First-principles data

PET-OMAD-S+D3(BJ) (machine-learned potential) gives SnZnMgSe4 (space group Ama2) a bulk elastic modulus of 35 GPa.
PET-OMat-S (machine-learned potential) predicts that ordered Al0.75In0.25N (space group Pm-3m) (-1% strain applied along the [110] axis) has a lowest zone-center optical phonon frequency (negative if imaginary) of 133.3 cm-1.
PBEsol gives Cu2Cr6CN (space group Fm-3m) (under biaxial strain of +3.6% in the (111) plane) a near-Fermi-level density of states (DOS, window half-width ≈ 0.2 eV) of 1.325 states/eV per atom, an E_strained − E_unstrained of 25.95 meV per atom and a mean biaxial stress (tension positive) of 10.73 GPa.
PBE predicts that BiBa4As (space group Cmcm) (under biaxial strain of +2.25% in the (100) plane, other dimensions fixed) has an average nearest-neighbor distance ⟨d_NN⟩ of 3.555 Å, a d_min(Ba–first shell) of 3.492 Å and a longest Ba–X distance (X = first-shell neighbor) of 4.450 Å.
PET-OMat-S (machine-learned potential) gives Mn3Co4 (space group R-3m) a G_Hill of 139.5 GPa, an E_VRH of 334.7 GPa, a C11 of 398.4 GPa, a C12 of 92.59 GPa, a C13 of 50.13 GPa and a C33 of 489.2 GPa.
PBEsol gives Rb3TaNb2O9 (space group Cm) (on the lattice of K3TaNb2O9) an electron band mass of 0.48 m_0.
PBEsol predicts that YbGeP2 (space group P3m1) (at a pressure of 2 GPa) has a ΔV/V of -7.143 %.
SevenNet-l3i5 (machine-learned potential) gives AlNiCoMn (space group P4mm) a C44 of 89.02 GPa and a Poisson's ratio (Hill) of 0.370.
PBE gives TiS (space group P63/mmc) a near-Fermi-level density of states (DOS, window half-width ≈ 0.2 eV) of 0.614 states/eV per atom and an average Fermi velocity of 2.682 10⁵ m/s.
PBEsol predicts that a freestanding sheet of TaAlSe2Te2 (uniaxially strained by -1.5% along a shortest lattice vector) has a near-Fermi-level density of states (DOS, window half-width ≈ 0.2 eV) of 0.253 states/eV per atom and a uniaxial membrane stress (negative in compression) of -0.780 N/m.
PBE predicts that TiGeO4 (space group Pmmm) (in the SnGeO4 lattice) has a direction-averaged hole mass m_h (harmonic mean) of 1.823 m_0.
LDA gives IrTi5Hf2Si8 (space group Pm) (under biaxial strain of +3.6% in the (010) plane) a near-Fermi-level density of states (DOS, window half-width ≈ 0.4 eV) of 0.537 states/eV per atom.